According to transition-state theory on r2SCAN+rVV10, the reaction O-Zr(NEtMe)3* + H2 → O-ZrH(NEtMe)2* + HNEtMe (co-reactant's ligand exchange; following O-H* + Zr(NEtMe)4 → O-Zr(NEtMe)3* + HNEtMe; the grafted Zr is bonded to one O and one OH of the surface) on (101) face of α-cristobalite (SiO2) bearing 4.9 single silanols (≡Si–OH) per square nanometre (1.63 nm² cell) (remark: this method missed its lab check on barriers; a barrierless path may exist; the products lie above the transition state) has a log10 of the reaction rate per free site (s⁻¹) from the gas phase at 1 Torr and 100 °C of -8.8, a log10 of the reaction rate per free site (s⁻¹) from the gas phase at 1 Torr and 200 °C of -6.1, a log10 of the reaction rate per free site (s⁻¹) from the gas phase at 1 Torr and 300 °C of -4.4 and a log10 of the reaction rate per free site (s⁻¹) from the gas phase at 1 Torr and 400 °C of -3.2.